- alpha-GaN, K-for-Ga substitution, charge 0, spin 1, about Cs symmetry, nucleus: Ga with 4 N at 1.93 to 1.94 Å, 1.94 Å from the atom with the most spin, mean of 2 alike: PBEsol on HSE06 geometries ⁶⁹Ga quadrupolar coupling constant C_Q 13.5 MHz, spin density integrated over the atom's Voronoi cell -0.004 electrons